Computed values

VReCl$_6$ (P$\bar{3}$1m) / r2SCAN meta-GGA / max. atomic moment: 2.15 μB / μ_0M_s: 0.00 T
FeCoSi (P3m1) / r2SCAN+rVV10 / atomic volume: 10.6 Å^3/atom
K$_2$NiFeO$_4$ (I$\bar{4}$) / r2SCAN+U / crystallographic density D$_x$: 3.48 g/cm^3
Mg$_3$TeO$_6$ (R3) / r2SCAN+rVV10 / crystallographic density D$_x$: 4.69 g/cm^3 / energy above the lowest-energy combination of other phases: 6 meV per atom / cohesive energy: 4.89 eV atom⁻¹; vs observed: Mg3TeO6 (rhombohedral Mg3TeO6 type, R-3): density 4.47 g/cm³ (X-ray density)
KLiMg$_2$H$_6$ (P$\bar{3}$1m) / PBEsol, quasi-harmonic to first order / direction-averaged linear CTE at 300 K from PBEsol: 21.3 ppm/K / mode-averaged Grüneisen parameter at 300 K calculated with the PBEsol functional: 0.85 / α$_a$ at 300 K (PBEsol): 17.7 ppm/K / PBEsol thermal expansion coefficient of lattice parameter b at T = 300 K: 17.7 ppm/K / PBEsol thermal expansion coefficient of lattice parameter c at T = 300 K: 28.3 ppm/K
LaTaN3 (P21/c) / r2SCANh / total magnetic moment per atom: 0.00 μB per atom
LiPO$_3$ (Aem2) / DD-r2SCANH / offset of the lowest direct gap above the band gap computed with DD-r²SCANH: 0.45 eV
Pd$_3$Pt$_3$Sn$_2$Si (P$\bar{6}$2m) / r2SCAN meta-GGA / compression modulus: 176 GPa
FeTaCl$_2$F$_6$ (P4/m) / r2SCAN+U / total magnetic moment per atom: 0.00 μB per atom
orthorhombic Ag$_2$SO$_4$ / TASK / calculated TASK band gap indirectness (E$_{dir}$ − E$_g$): 0.25 eV
K$_3$MnS$_4$ (Fmm2) / GGA-PBE / max. atomic moment: 1.64 μB / μ_0M_s: 0.00 T / energy by which FM order is favored over the best competing order: -13 meV per magnetic atom
MnSeO$_3$ (R3c) / r2SCAN+U / max. atomic moment: 4.31 μB / μ_0M_s: 0.00 T / energy by which FM order is favored over the best competing order: -16 meV per magnetic atom; vs observed: MnSeO3 (perovskite, Pnma): ordered moment 4.64 μB (for Mn, 2.6 K, neutron powder diffraction)
Cs3Cr2Br9 (R3m) / GGA-PBE / E$_f$: -1.28 eV atom⁻¹
Li$_5$N$_2$ (I4$_1$/amd) / r2SCAN meta-GGA / atomic volume: 11.1 Å^3/atom
MnFeCoSi (F-43m) / r2SCAN meta-GGA / magnetovolume expansion: 3.72 % / magnetic deformation Σ$_M$: 0.71 %
LiWS$_2$ (F$\bar{4}$3m) / r2SCAN meta-GGA / crystallographic density D$_x$: 7.01 g/cm^3 / energy above the lowest-energy combination of other phases: 113 meV per atom / cohesive energy: 4.83 eV atom⁻¹